Relaxed structures from a DFT study of these cases:
- interstitial N in AuAl2 (Fm-3m)
- interstitial N next to a vacancy of Al in AuAl2 (Fm-3m)
- off-center N on Au's site in AuAl2 (Fm-3m)
- N at a vacancy of Au near Au on Al's site in AuAl2 (Fm-3m)

They can include metastable forms and reference structures, such as a clean host or a free molecule. Learned potentials proposed many of the starting structures, and made any amorphous part.

A periodic cell (Al128Au63N), relaxed in r2SCAN:
192
Lattice="0 12.0247 12.0247 12.0247 0 12.0247 12.0247 12.0247 0" pbc="T T T"
Au 2.912 2.913 0.021
Au 6.011 6.013 0.004
Au 9.112 9.113 0.021
Al 1.101 1.302 1.302
Al 10.722 10.923 1.302
Al 4.477 4.471 1.481
Al 7.554 7.548 1.481
Au 2.912 0.021 2.913
Au 12.003 9.113 2.913
Au 3.01 6.001 2.992
Au 6.024 9.014 2.992
Al 4.477 1.481 4.471
Al 1.513 4.52 4.52
Al 4.517 4.495 4.495
Al 7.529 4.496 4.496
Al 4.528 7.497 4.492
Al 7.53 7.508 4.495
Al 10.544 7.548 4.471
Al 7.504 10.511 4.52
Al 10.513 10.541 4.48
Al 13.506 10.543 4.508
Al 13.509 13.536 4.48
Al 10.512 13.538 4.563
Au 6.011 0.004 6.013
Au 3.01 2.992 6.001
Au 0 6.022 6.022
Au 6.031 5.994 5.994
Au 12.021 6.013 6.013
Au 3.028 8.997 5.984
Au 9.032 9.014 6.001
Au 15.014 9.036 6.003
Au 6.003 12.024 6.022
Au 12.02 12.029 6.015
Al 7.554 1.481 7.548
Al 4.528 4.492 7.497
Al 7.53 4.495 7.508
Al 10.544 4.471 7.548
Al 1.542 7.496 7.496
Al 4.529 7.496 7.496
Al 7.533 7.497 7.497
Al 10.528 7.513 7.513
Al 13.53 7.515 7.515
Al 4.528 10.483 7.496
Al 7.528 10.521 7.506
Al 10.523 10.521 7.51
Al 13.52 10.529 7.52
Al 16.534 10.52 7.515
Al 7.504 13.532 7.531
Al 10.516 13.534 7.524
Al 13.529 13.527 7.51
Al 16.536 13.521 7.513
Al 10.518 16.545 7.531
Al 13.529 16.521 7.506
Au 6.024 2.992 9.014
Au 3.028 5.984 8.997
Au 9.032 6.001 9.014
Au 15.014 6.003 9.036
Au 0.047 8.99 8.99
Au 6.041 8.997 8.997
Au 12.024 9.019 9.019
Au 18.046 9.036 9.036
Au 3.035 11.977 8.99
Au 9.019 12.025 9.018
Au 15.03 12.025 9.019
Au 12.025 15.031 9.018
Au 9.112 0.021 9.113
Au 12.003 2.913 9.113
Al 7.504 4.52 10.511
Al 10.513 4.48 10.541
Al 13.506 4.508 10.543
Al 4.528 7.496 10.483
Al 7.528 7.506 10.521
Al 10.523 7.51 10.521
Al 13.52 7.52 10.529
Al 16.534 7.515 10.52
Al 4.538 10.495 10.495
Al 7.521 10.511 10.511
Al 10.521 10.521 10.521
Al 13.526 10.523 10.523
Al 16.529 10.529 10.529
Al 19.542 10.543 10.543
Al 4.519 13.513 10.522
Al 7.515 13.529 10.521
Al 10.524 13.525 10.524
Al 13.528 13.528 10.521
Al 16.539 13.527 10.521
Al 19.57 13.536 10.541
Al 7.511 16.538 10.527
Al 10.521 16.535 10.521
Al 13.539 16.529 10.511
Al 16.544 16.521 10.521
Al 10.537 19.53 10.522
Al 13.555 19.511 10.495
Al 1.454 10.571 10.571
Al 10.722 1.302 10.923
Au 6.003 6.022 12.024
Au 12.02 6.015 12.029
Au 3.035 8.99 11.977
Au 9.019 9.018 12.025
Au 15.03 9.019 12.025
Au 6.016 12.014 12.014
Au 12.024 12.025 12.025
Au 18.034 12.029 12.029
Au 9.018 15.031 12.021
Au 15.032 15.031 12.025
Au 21.005 15.07 12.036
Au 12.036 18.034 12.014
N 23.41 12.665 12.665
Al 13.509 4.48 13.536
Al 10.512 4.563 13.538
Al 7.504 7.531 13.532
Al 10.516 7.524 13.534
Al 13.529 7.51 13.527
Al 16.536 7.513 13.521
Al 4.519 10.522 13.513
Al 7.515 10.521 13.529
Al 10.524 10.524 13.525
Al 13.528 10.521 13.528
Al 16.539 10.521 13.527
Al 19.57 10.541 13.536
Al 4.51 13.516 13.516
Al 7.518 13.52 13.52
Al 10.523 13.526 13.526
Al 13.526 13.525 13.525
Al 16.526 13.534 13.534
Al 19.487 13.538 13.538
Al 7.515 16.535 13.525
Al 10.53 16.532 13.52
Al 13.529 16.535 13.529
Al 16.519 16.545 13.532
Al 10.533 19.54 13.516
Al 13.527 19.53 13.513
Al 16.532 19.542 13.531
Al 13.611 22.463 13.466
Al 19.51 16.564 13.551
Al 22.328 13.747 13.747
Au 12.025 9.018 15.031
Au 9.018 12.021 15.031
Au 15.032 12.025 15.031
Au 6.016 15.017 15.017
Au 12.029 15.031 15.031
Au 18.016 15.048 15.048
Au 9.032 18.034 15.017
Au 15.016 18.053 15.038
Au 21.027 18.058 15.048
Au 18.021 21.059 15.038
Au 21.005 12.036 15.07
Au 24.038 15.07 15.07
Al 10.518 7.531 16.545
Al 13.529 7.506 16.521
Al 7.511 10.527 16.538
Al 10.521 10.521 16.535
Al 13.539 10.511 16.529
Al 16.544 10.521 16.521
Al 7.515 13.525 16.535
Al 10.53 13.52 16.532
Al 13.529 13.529 16.535
Al 16.519 13.532 16.545
Al 10.525 16.535 16.535
Al 13.522 16.538 16.538
Al 16.512 16.549 16.549
Al 13.493 19.574 16.509
Al 16.522 19.552 16.542
Al 19.525 19.562 16.549
Al 16.5 22.581 16.509
Al 19.51 13.551 16.564
Al 19.524 16.55 16.55
Al 22.524 16.564 16.564
Au 12.036 12.014 18.034
Au 9.032 15.017 18.034
Au 15.016 15.038 18.053
Au 21.027 15.048 18.058
Au 18.023 18.052 18.052
Au 21.036 21.059 18.053
Al 10.537 10.522 19.53
Al 13.555 10.495 19.511
Al 10.533 13.516 19.54
Al 13.527 13.513 19.53
Al 16.532 13.531 19.542
Al 22.543 19.542 19.542
Al 13.493 16.509 19.574
Al 16.522 16.542 19.552
Al 19.525 16.549 19.562
Al 16.519 19.555 19.555
Al 19.532 19.552 19.552
Al 19.566 22.581 19.574
Au 18.021 15.038 21.059
Au 21.036 18.053 21.059
Al 13.611 13.466 22.463
Al 22.608 22.463 22.463
Al 16.5 16.509 22.581
Al 19.566 19.574 22.581

A periodic cell (Al127Au64N), relaxed in r2SCAN:
192
Lattice="0 12.0247 12.0247 12.0247 0 12.0247 12.0247 12.0247 0" pbc="T T T"
Au 3.094 3.094 0.03
Au 6.007 6.007 0.002
Al 10.714 10.714 1.091
Au 1.215 1.215 1.215
Al 7.506 7.506 1.519
Al 4.544 4.544 1.567
Au 12.009 9.129 2.895
Au 9.129 12.009 2.895
Au 6.053 3.036 3.036
Au 9.038 6.029 3.013
Au 3.036 6.053 3.036
Au 6.029 9.038 3.013
Au 3.094 0.03 3.094
Au 0.03 3.094 3.094
Al 4.544 1.567 4.544
Al 1.567 4.544 4.544
Al 4.539 4.539 4.539
Al 7.543 4.537 4.537
Al 4.537 7.543 4.537
Al 7.536 7.536 4.519
Al 10.552 7.562 4.475
Al 10.541 10.541 4.504
Al 13.527 10.541 4.513
Al 7.562 10.552 4.475
Al 10.541 13.527 4.513
Al 13.56 13.56 4.51
Au 6.007 0.002 6.007
Au 9.038 3.013 6.029
Au 0.002 6.007 6.007
Au 6.039 6.039 6.039
Au 12.022 6.013 6.013
Au 3.013 9.038 6.029
Au 9.039 9.039 6.014
Au 6.013 12.022 6.013
Au 12.041 12.041 6.013
Au 3.036 3.036 6.053
Al 7.506 1.519 7.506
Al 4.537 4.537 7.543
Al 7.536 4.519 7.536
Al 1.519 7.506 7.506
Al 4.519 7.536 7.536
Al 7.536 7.536 7.536
Al 10.527 7.516 7.516
Al 13.519 7.513 7.513
Al 7.516 10.527 7.516
Al 10.535 10.535 7.518
Al 13.529 10.524 7.515
Al 16.518 10.519 7.508
Al 7.513 13.519 7.513
Al 10.524 13.529 7.515
Al 13.542 13.542 7.516
Al 16.549 13.53 7.534
Al 10.519 16.518 7.508
Al 13.53 16.549 7.534
Al 10.552 4.475 7.562
Al 4.475 10.552 7.562
Au 6.029 3.013 9.038
Au 3.013 6.029 9.038
Au 9.039 6.014 9.039
Au 6.014 9.039 9.039
Au 12.03 9.021 9.021
Au 9.021 12.03 9.021
Au 15.033 12.027 9.02
Au 12.027 15.033 9.02
Au 12.009 2.895 9.129
Au 2.895 12.009 9.129
Al 10.541 4.504 10.541
Al 13.527 4.513 10.541
Al 7.516 7.516 10.527
Al 10.535 7.518 10.535
Al 13.529 7.515 10.524
Al 16.518 7.508 10.519
Al 4.504 10.541 10.541
Al 7.518 10.535 10.535
Al 10.525 10.525 10.525
Al 13.527 10.526 10.526
Al 16.527 10.517 10.517
Al 19.481 10.51 10.51
Al 4.513 13.527 10.541
Al 7.515 13.529 10.524
Al 10.526 13.527 10.526
Al 13.529 13.529 10.522
Al 16.542 13.531 10.525
Al 19.575 13.505 10.515
Al 7.508 16.518 10.519
Al 10.517 16.527 10.517
Al 13.531 16.542 10.525
Al 16.538 16.538 10.532
Al 10.51 19.481 10.51
Al 13.505 19.575 10.515
Al 7.562 4.475 10.552
Al 4.475 7.562 10.552
Al 10.714 1.091 10.714
Al 1.091 10.714 10.714
Au 9.129 2.895 12.009
Au 6.013 6.013 12.022
Au 12.041 6.013 12.041
Au 9.021 9.021 12.03
Au 15.033 9.02 12.027
Au 2.895 9.129 12.009
Au 6.013 12.041 12.041
Au 12.025 12.025 12.025
Au 18.036 12.021 12.021
Au 9.02 15.033 12.027
Au 15.032 15.032 12.025
Au 12.021 18.036 12.021
Al 10.541 4.513 13.527
Al 7.513 7.513 13.519
Al 10.524 7.515 13.529
Al 13.542 7.516 13.542
Al 16.549 7.534 13.53
Al 4.513 10.541 13.527
Al 7.515 10.524 13.529
Al 10.526 10.526 13.527
Al 13.529 10.522 13.529
Al 16.542 10.525 13.531
Al 19.575 10.515 13.505
Al 7.516 13.542 13.542
Al 10.522 13.529 13.529
Al 13.527 13.527 13.527
Al 16.531 13.52 13.52
Al 19.553 13.505 13.505
Al 7.534 16.549 13.53
Al 10.525 16.542 13.531
Al 13.52 16.531 13.52
Al 16.537 16.537 13.529
Al 19.569 16.496 13.49
Al 10.515 19.575 13.505
Al 13.505 19.553 13.505
Al 16.496 19.569 13.49
Al 13.56 4.51 13.56
Al 4.51 13.56 13.56
Al 22.697 13.605 13.605
Al 13.605 22.697 13.605
Au 12.027 9.02 15.033
Au 9.02 12.027 15.033
Au 15.032 12.025 15.032
Au 12.025 15.032 15.032
Au 18.048 15.012 15.012
Au 15.012 18.048 15.012
Au 21.035 18.021 15.012
Au 18.021 21.035 15.012
Al 10.519 7.508 16.518
Al 13.53 7.534 16.549
Al 7.508 10.519 16.518
Al 10.517 10.517 16.527
Al 13.531 10.525 16.542
Al 16.538 10.532 16.538
Al 7.534 13.53 16.549
Al 10.525 13.531 16.542
Al 13.52 13.52 16.531
Al 16.537 13.529 16.537
Al 19.569 13.49 16.496
Al 10.532 16.538 16.538
Al 13.529 16.537 16.537
Al 16.519 16.519 16.519
Al 19.529 16.52 16.52
Al 16.52 19.529 16.52
Al 19.523 19.523 16.513
Al 13.49 19.569 16.496
Al 22.524 16.555 16.555
Al 16.555 22.524 16.555
Au 12.021 12.021 18.036
Au 15.012 15.012 18.048
Au 21.035 15.012 18.021
Au 18.021 18.021 18.021
Au 15.012 21.035 18.021
Au 21.025 21.025 18.012
Al 10.51 10.51 19.481
Al 16.52 16.52 19.529
Al 19.523 16.513 19.523
Al 16.513 19.523 19.523
Al 19.522 19.522 19.522
Al 22.517 19.506 19.506
Al 19.506 22.517 19.506
Al 13.505 10.515 19.575
Al 10.515 13.505 19.575
Al 13.505 13.505 19.553
Al 16.496 13.49 19.569
Al 13.49 16.496 19.569
Au 18.021 15.012 21.035
Au 15.012 18.021 21.035
Au 21.025 18.012 21.025
Au 18.012 21.025 21.025
Au 24.033 20.996 20.996
Au 20.996 24.033 20.996
Al 22.31 22.31 22.31
Al 16.555 16.555 22.524
Al 19.506 19.506 22.517
Al 13.605 13.605 22.697
N 23.39 23.39 23.39
Au 20.996 20.996 24.033

A periodic cell (Al127Au64N), relaxed in r2SCAN:
192
Lattice="0 12.0247 12.0247 12.0247 0 12.0247 12.0247 12.0247 0" pbc="T T T"
Au 6.022 6.022 -0.001
Au 1.204 1.204 1.287
Al 4.503 4.503 1.493
Al 7.554 7.554 1.474
Al 10.543 10.543 1.576
Au 6.014 3.019 2.999
Au 3.019 6.014 2.999
Au 9.021 6.026 2.997
Au 6.026 9.021 2.997
Au 12.034 9.04 3.018
Au 9.04 12.034 3.018
Au 15.087 12.006 3.089
Au 12.006 15.087 3.089
Al 4.52 1.54 4.522
Al 1.54 4.52 4.522
Al 4.522 4.522 4.517
Al 7.52 4.524 4.507
Al 4.524 7.52 4.507
Al 7.52 7.52 4.509
Al 10.52 7.523 4.512
Al 7.523 10.52 4.512
Al 13.533 10.52 4.547
Al 10.52 13.533 4.547
Al 13.534 13.534 4.517
Al 10.523 10.523 4.552
Au 3.021 3.021 6.036
Au 9.02 3.012 6.008
Au 6.02 6.02 6.023
Au 12.025 6.016 6.007
Au 3.012 9.02 6.008
Au 9.015 9.015 6.031
Au 15.035 9.005 6.029
Au 6.016 12.025 6.007
Au 12.03 12.03 6.037
Au 9.005 15.035 6.029
Al 7.502 1.51 7.495
Al 4.523 4.523 7.531
Al 7.522 4.51 7.521
Al 10.533 4.504 7.52
Al 1.51 7.502 7.495
Al 4.51 7.522 7.521
Al 7.515 7.515 7.533
Al 10.523 7.506 7.526
Al 13.523 7.505 7.526
Al 4.504 10.533 7.52
Al 7.506 10.523 7.526
Al 10.52 10.52 7.533
Al 13.532 10.517 7.53
Al 16.537 10.521 7.526
Al 7.505 13.523 7.526
Al 10.517 13.532 7.53
Al 13.535 13.535 7.525
Al 16.541 13.524 7.525
Al 10.521 16.537 7.526
Al 13.524 16.541 7.525
Au 6.021 3.007 9.029
Au 3.007 6.021 9.029
Au 9.024 6.002 9.036
Au 15.029 6.003 9.029
Au 6.002 9.024 9.036
Au 12.025 9.014 9.027
Au 18.04 9.012 9.026
Au 9.014 12.025 9.027
Au 15.035 12.024 9.027
Au 6.003 15.029 9.029
Au 12.024 15.035 9.027
Au 9.012 18.04 9.026
Al 10.632 1.328 10.45
Al 1.328 10.632 10.45
Al 10.538 4.492 10.526
Al 13.515 4.496 10.524
Al 7.511 7.511 10.526
Al 10.524 7.508 10.532
Al 13.527 7.507 10.531
Al 16.536 7.513 10.527
Al 4.492 10.538 10.526
Al 7.508 10.524 10.532
Al 10.522 10.522 10.528
Al 13.526 10.522 10.528
Al 16.539 10.519 10.528
Al 19.544 10.53 10.512
Al 4.496 13.515 10.524
Al 7.507 13.527 10.531
Al 10.522 13.526 10.528
Al 13.525 13.525 10.526
Al 16.541 13.528 10.528
Al 19.552 13.505 10.51
Al 7.513 16.536 10.527
Al 10.519 16.539 10.528
Al 13.528 16.541 10.528
Al 16.535 16.535 10.526
Al 10.53 19.544 10.512
Al 13.505 19.552 10.51
Al 7.555 4.467 10.551
Al 4.467 7.555 10.551
Au 9.133 2.877 12.008
Au 6.009 6.009 12.018
Au 12.028 5.997 12.033
Au 9.017 9.017 12.026
Au 15.032 9.017 12.027
Au 2.877 9.133 12.008
Au 5.997 12.028 12.033
Au 12.023 12.023 12.028
Au 18.049 12.023 12.025
Au 9.017 15.032 12.027
Au 15.031 15.031 12.025
Au 12.023 18.049 12.025
Al 10.527 4.494 13.523
Al 13.519 4.471 13.544
Al 7.509 7.509 13.517
Al 10.519 7.508 13.524
Al 13.531 7.505 13.526
Al 16.544 7.519 13.525
Al 4.494 10.527 13.523
Al 7.508 10.519 13.524
Al 10.519 10.519 13.525
Al 13.528 10.519 13.526
Al 16.539 10.521 13.526
Al 19.547 10.533 13.53
Al 4.471 13.519 13.544
Al 7.505 13.531 13.526
Al 10.519 13.528 13.526
Al 13.528 13.528 13.527
Al 16.537 13.524 13.522
Al 19.555 13.514 13.528
Al 7.519 16.544 13.525
Al 10.521 16.539 13.526
Al 13.524 16.537 13.522
Al 16.537 16.537 13.523
Al 19.57 16.491 13.486
Al 10.533 19.547 13.53
Al 13.514 19.555 13.528
Al 16.491 19.57 13.486
Al 22.668 13.492 13.584
Al 13.492 22.668 13.584
Au 12.024 9.014 15.026
Au 9.014 12.024 15.026
Au 15.033 12.023 15.029
Au 12.023 15.033 15.029
Au 18.043 15.028 15.015
Au 15.028 18.043 15.015
Au 21.033 18.021 15.009
Au 18.021 21.033 15.009
Al 10.515 7.507 16.515
Al 13.532 7.514 16.528
Al 7.507 10.515 16.515
Al 10.518 10.518 16.527
Al 13.529 10.52 16.531
Al 16.541 10.521 16.528
Al 7.514 13.532 16.528
Al 10.52 13.529 16.531
Al 13.526 13.526 16.532
Al 16.539 13.529 16.529
Al 19.54 13.534 16.534
Al 10.521 16.541 16.528
Al 13.529 16.539 16.529
Al 16.533 16.533 16.522
Al 19.53 16.53 16.528
Al 13.534 19.54 16.534
Al 16.53 19.53 16.528
Al 19.525 19.525 16.515
Al 22.51 16.55 16.556
Al 16.55 22.51 16.556
Au 12.023 6.001 18.022
Au 6.001 12.023 18.022
Au 12.023 12.023 18.031
Au 15.028 15.028 18.033
Au 18.03 18.03 18.037
Au 21.03 21.03 18.013
Al 10.509 10.509 19.505
Al 13.525 10.52 19.527
Al 10.52 13.525 19.527
Al 13.523 13.523 19.547
Al 16.527 13.521 19.542
Al 13.521 16.527 19.542
Al 16.527 16.527 19.539
Al 19.53 16.537 19.548
Al 16.537 19.53 19.548
Al 19.535 19.535 19.536
Al 22.529 19.519 19.512
Al 19.519 22.529 19.512
Au 24.036 21.006 20.998
Au 21.006 24.036 20.998
Au 15.012 12.033 21.064
Au 12.033 15.012 21.064
Al 22.63 22.63 22.453
Al 13.34 13.34 22.647
Al 16.523 16.523 22.562
Al 19.576 19.576 22.569
N 11.945 11.945 22.787
Au 15.009 15.009 24.036
Au 21.142 21.142 24.034
